Simulation summary

CaB2O4 (C2/c)
functional: r²SCAN
bulk modulus: 84 GPa

MgCN2 (I-42d)
functional: r²SCAN+rVV10
bulk modulus: 254 GPa